Computed values

tetragonal TlInSe2 [I4/mcm], (100) facet by r²SCAN+rVV10 -> surface energy σ 0.3 J/m²
cesium bismuth telluride CsBiTe2 [P6_3/mmc] by the RPA on formation and cohesion (on r²SCAN's orbitals) -> E_f (RPA) -0.71 eV atom⁻¹
potassium indium antimonide KInSb [P-3m1] by r²SCAN+rVV10 -> mass density 4.24 g cm⁻³, atomization energy per atom 2.45 eV atom⁻¹, DOS at EF 0.018 per eV per atom
barium lead fluoride BaPbF6 [R-3m] by r2SCAN -> bulk modulus 54 GPa
zirconium oxide ZrO2 [P-3m1], O vacancy (V_{O}) by the study of a defect in DD-RSH-CAM (with r²SCAN+rVV10's lattice and size correction) -> DD-RSH-CAM donor ionisation energy E_CBM − ED of the anion vacancy 1.29 eV, defect acceptor ionization energy EA − EV from DD-RSH-CAM 6.15 eV, DD-RSH-CAM energy separation between the deepest defect level and the nearer of the VBM and CBM 1.93 eV
KNaSrTaO4F [P2_1/c] by r2SCAN -> magnetic moment 0.0 μB per atom
intermetallic Co3CuAl4 [Im-3m] by r2SCAN -> modulus of rigidity (G) 99 GPa, elastic modulus 245 GPa
sodium lithium fluoride Na3LiF4 [Pm-3m] by HSEsol -> E_f -2.8 eV atom⁻¹
SrCa2(O2)3 [C2/c] by r2SCAN -> bulk modulus 89 GPa
intermetallic Ta2NiAl3 [P6_3/mmc] by r2SCAN -> mass density 9.52 g cm⁻³, E_hull (compound itself excluded from the hull) -81 meV atom⁻¹, atomization energy per atom 5.76 eV atom⁻¹, DOS at EF 0.29 per eV per atom
Cs2YSb4O12F [R-3] by HSEsol -> calculated band gap 4.2 eV
intermetallic LaPt3 [Pm-3m], (221) facet by r2SCAN -> work function φ 3.9 eV
niobium palladium selenide Nb2PdSe6 [C2/m] by r²SCAN+rVV10 -> bulk modulus 41 GPa
Mg4TiNbRh4 [Cmmm] by r2SCAN -> E_f -0.6 eV atom⁻¹
CaBeO2 [I-42d] by r2SCAN -> mass density 3.33 g cm⁻³, E_hull (compound itself excluded from the hull) 187 meV atom⁻¹, atomization energy per atom 5.80 eV atom⁻¹
intermetallic Sm3Pd3Ga8 [Immm], (123) facet by r2SCAN -> H2 adsorption energy ΔE_ads in the molecular state from r2SCAN -0.20 eV
CaHfN2 [Fd-3m] by r2SCAN -> volume per atom 13 A^3/atom
gallium chromium oxide GaCr2O5 [Cmcm] by r²SCAN+rVV10 -> bulk modulus 208 GPa
AgAl(CO3)(OH)2 [Imma] by r2SCAN -> volume per atom 10 A^3/atom
intermetallic Rh7Pt3Sn2 [P-3m1] by r2SCAN -> mass density 14.17 g cm⁻³, E_hull (compound itself excluded from the hull) 56 meV atom⁻¹, atomization energy per atom 5.32 eV atom⁻¹, DOS at EF 0.91 per eV per atom
scandium gallium oxide Sc3Ga5O12 [Ia-3d] by r2SCAN -> magnetic moment 0.0 μB per atom
cesium protactinium oxide CsPa3O8 [Cmcm], (010) facet by r²SCAN+rVV10 -> ionization potential 5.2 eV
Ba5BiMo4O8F21 [P1] by r2SCAN -> volume per atom 15 A^3/atom
M-type GdTaO4 by HSE06 -> calculated band gap 5.7 eV